Computed values

crystal; system; method; remark; gallium-71 quadrupolar coupling C_Q [MHz]; electric field gradient asymmetry parameter
amorphous InGaZnO4 quenched at 270 K/ps; "Ga atom (bonded to 5 O; 3.55 Å from the defect) at an O vacancy holding two H (charge +2; as one H on metal and a hydroxyl; the missing O was bonded to 1 In, 1 Ga and 2 Zn; nearest metals Ga at 1.8 Å, In at 2.1 Å, Zn at 2.4 Å, Zn at 2.5 Å and In at 3.5 Å)"; r²SCAN; "such values missed their lab check; a learned potential made the glass"; 10.6; 0.42